[PBE+rVV10L] In4Al3GaS4Se4 in Pm (remark: doubtful: it includes the strain energy of another functional's geometry): mixing energy relative to InGaSSe and InAlSSe in the Pm structure = -1.816 meV/atom